Calculated properties

V_O with added F near the a-HfO2/a-SiO2 interface (model 2) (0.3 Å from interface 1 on the amorphous HfO2 side) was studied in HSE (remark: one site in one model; a lower structure may be missing; not checked against measurements), where its reaction energy of passivation with F2 as the atomic reservoir, E_F at midgap of amorphous HfO2 (negative if exothermic) equals -4.37 eV and its reaction energy for passivating the defect with HF and liberating 1/2 H2, Fermi level at the middle of the amorphous HfO2 band gap (exothermic negative) equals -1.47 eV.

Within r2SCAN+rVV10, the reaction OH(surface) + 1/2 F2(g) → F(surface) + 1/2 O2(g) + 1/2 H2(g) on Ge(100) 2×1 with each dimer OH-capped on one atom and H-capped on the other, the OH-capped atoms all on the same side of the row, and 1.6 F per nm² substituted for OH (1.28 nm² supercell) (remark: this method missed its lab check on metals) is found to have an average reaction energy from zero to this coverage of -0.61 eV.

the gas-phase reaction IrBr3 → IrBr2 + Br was studied in a collision-limit estimate on CCSD(T)//PBE0-D3(BJ) (remark: not checked against measurements; a ground state's spin is unsure; spin-orbit coupling is treated only roughly; the program warned about an electronic state), where its log10 of an upper bound on the high-pressure rate constant in s⁻¹ at 200 °C equals -6.5, its log10 of an upper bound on the high-pressure rate constant in s⁻¹ at 300 °C equals -2.7 and its log10 of an upper bound on the high-pressure rate constant in s⁻¹ at 400 °C equals -0.1.

C hopping between interstitial positions in MoP (space group P-6m2) (direction of maximum diffusivity, which lies in the (001) plane) was studied in PBEsol + harmonic transition-state theory on rescaled r2SCAN geometries and vibrations (remark: not checked against measurements; most of the impurity would be trapped at vacancies, so a measured diffusivity would be lower), where its log10 of the diffusion coefficient in m²/s at 100 °C equals -23.4, its log10 of the diffusion coefficient in m²/s at 400 °C equals -15.9, its log10 of the diffusion coefficient in m²/s at 800 °C equals -12.4, its diffusion activation energy Q (from the slope of the Arrhenius plot at 400 °C) equals 1.26 eV and its log10 D_0 (D_0 in m²/s, T = 400 °C) equals -6.4.

subsurface N_i in NiAl(100) (Al termination) (weakest-bound N at 4.5 atoms/nm² (3/cell), most stable site at 2.15–4.3 Å depth, others still adsorbed) was studied in RPBE on rescaled rev-vdW-DF2 geometries (remark: the same calculation in rev-vdW-DF2 missed its lab check on pure metals), where its E − E(N on surface) equals 2.43 eV.

MoBr4 adsorbed on Mo(110) precovered with 3.6 C2H5 per nm² (1.12 nm² cell) was studied in r2SCAN+rVV10//rev-vdW-DF2 (remark: the same calculation in rev-vdW-DF2 missed its lab check on clean surfaces; an adsorbed state may be short-lived; it may split as it lands), where its change in adsorption energy relative to the clean surface (positive = weaker binding) equals 1.50 eV.

A Ti atom (in I3Ti; bonded to 3 I, and to 2 O of the surface) of reacted TiI4 (split into I3Ti (on O and Zr) and I (on Zr)) on bare monoclinic ZrO2(-111) (coverage 0.75 per nm²) was studied in HSE06 ΔSCF on r2SCAN+rVV10 geometries (remark: not checked against measurements; other products may be lower; less sure, as electrons probably drifted into a level that the hole pulls down; less sure for a transition metal in a compound), where its core-level Ti 2p3/2 binding-energy shift (relative to Ti bonded to 4 I in gaseous titanium tetraiodide) equals -0.87 eV.

A complex of the Cd vacancy and a F substitutional on Te (V_{Cd}–F_{Te}) in sphalerite-type CdTe (charge +1, Cs symmetry, local vibrational mode: the highest of 2 found about its light atoms, an asymmetric Cd-F-Cd stretch) was studied in r²SCAN (remark: the structure may be metastable in r2SCAN), where its harmonic vibrational wavenumber equals 362 cm-1 and its harmonic wavenumber for a supercell of 64 lattice sites with single-k-point sampling equals 363 cm-1.

Within HSE06-D3(BJ)//r2SCAN+rVV10, the etch step *AlF2 + *O + HF(g) + H2O(g) → *AlF2-F + *O-H + H2O(g), where F is shared with Al (HF splitting its H-F bond over AlF2 and O, with H2O as the proton's relay) on a-Al2O3 surface at a coverage of 7.2 F nm⁻² (Al site starting with two Al–F bonds (1.65, 1.72 Å) and two Al–O bonds (1.79, 1.82 Å), 1.11 nm² periodic cell) (remark: not checked against measurements; a better way to the gas may need less; a higher saddle may lie on the way; one patch of a glass that a learned potential made; one site of one small amorphous model; other bonds change too; the barrier may be largely the molecule's release from another site; the molecule first splits at other atoms; the saddle covers only a later part of the step; the surface is metastable, as it has a lower form) is found to have a ΔE_overall (maximum of later-state minus earlier-state energy, incl. desorption) of 1.56 eV.

Within r²SCAN, a Zn atom (bonded to 4 O; 3.97 Å from the defect) at an O vacancy with one H 3.7 Å away (charge -1; as H on metal; the missing O was bonded to 2 In and 2 Zn; the metals nearest to the vacant site are Zn at 1.8 Å, In at 2.0 Å, Zn at 2.3 Å, In at 2.7 Å and In at 3.4 Å) in In-Ga-Zn oxide (amorphous, 5:1:6 metal atomic ratio) (remark: such values missed their lab check; a learned potential made the glass; it may ionize in a larger cell; metals trap two of the electrons, and in HSE06 such forms are almost never as stable as charge +1) is found to have an electric quadrupole interaction constant C_Q(⁶⁷Zn) of -22.5 MHz and a quadrupolar asymmetry parameter η_Q of 0.45.

The band of the antisymmetric C-H stretch of CH3 bonded to C (4 modes per cell) at the reacting site after the step Si-H* + Hf(MeCp)2Me(OMe) → Si-Hf(MeCp)2(OMe)* + CH4 on H-terminated Si(100)-(2×1) (one H per dimer atom) (1.2 nm² surface cell) was studied in rev-vdW-DF2 (remark: the product may have lower forms), where its intensity-weighted mean harmonic frequency equals 3001 cm-1.

tin diffusion along the (11-21)[1-100] symmetric tilt grain boundary in hexagonal close-packed ruthenium was studied in GGA-PBEsol (remark: the same calculation in r2SCAN missed its lab check), where its migration barrier of the Sn_Ru–V_Ru complex in the [1-100] direction equals 1.96 eV and its migration barrier of the Sn_Ru–V_Ru complex in the [11-2-6] direction equals 1.96 eV.

Within HSE, Mn on Ga's site next to S on N's site in wurtzite GaN (space group P63mc) (charge +1, spin 2, about Cs symmetry, nucleus: Ga with 4 N at 1.94 to 1.96 Å, 3.29 Å from the atom with the most spin, mean of 2 alike) is found to have an atomic spin population (Voronoi partitioning) of 0.008 electrons, a s-projected spin magnetization within the atom's PAW sphere of 0.004 electrons and a net p-electron spin within the atom's projector augmented-wave sphere of 0.005 electrons.

Within HSE06 on r2SCAN+rVV10 geometries, zinc blende GaN co-doped with 12.5% Zn and 12.5% Ge on the cation sites (fully relaxed Ga36Zn6Ge6N48 supercell, one special quasi-random structure) (remark: not checked against measurements) is found to have a relative energy (wurtzite phase = 0) of -15.9 meV per formula unit.

Within HSE, Bi on Sn's site in rutile SnO2 (space group P42/mnm) (charge 0, spin 1/2, about D2h symmetry, nucleus: O with 2 Sn at 2.05 Å and 1 Bi at 2.18 Å, 2.18 Å from the atom with the most spin, mean of 4 alike) is found to have a Fermi contact hyperfine coupling a_iso of ¹⁷O of -73.9 MHz, an electron–nuclear dipolar coupling constant T for ¹⁷O (A∥ = A_iso + 2T) of -18.6 MHz, an eQV_zz/h at the ¹⁷O nucleus of 6.74 MHz, an electric field gradient asymmetry parameter of 0.11, an atomic spin population (Voronoi partitioning) of 0.112 electrons and a s-projected spin magnetization within the atom's PAW sphere of 0.009 electrons.

A complex of a Mg substitutional on Al and a Hf substitutional on Al (Mg_{Al}–Hf_{Al}) in wurtzite AlN (most stable geometry for each charge state) was studied in DD-r2SCAN (remark: not checked against measurements), where its algebraically smallest eigenvalue of P_ij, the elastic dipole tensor, in the 0 charge state (positive if the crystal expands) equals 10.3 eV, its intermediate eigenvalue of the elastic dipole tensor in charge state 0 (positive for lattice expansion) equals 19.7 eV and its maximum eigenvalue of the elastic dipole tensor P_ij for q = 0 (positive = expansive) equals 21.0 eV.